Calculated properties

formula, space group, system, functional, result
CoAsO4, C2/m, -, MACE-MPA-0+D3(BJ) (machine-learned potential), lowest optical phonon frequency at Γ (imaginary shown as negative) 184.1 cm-1
tetragonal SiS2, -, -0.8% isotropic strain within the (001) plane, PET-OMat-S (machine-learned potential), lowest optical phonon frequency at Γ (imaginary shown as negative) 109.4 cm-1; average κL at 300 K 11.32 W/mK; lattice thermal conductivity perpendicular to the c axis at 300 K 10.58 W/mK; c-axis lattice thermal conductivity at 300 K 12.81 W/mK; average κL at 300 K (isotopically pure) 11.48 W/mK